First-principles data

Y4GeS3 (Cmmm) by r2SCAN → enthalpy of formation -2.0 eV/atom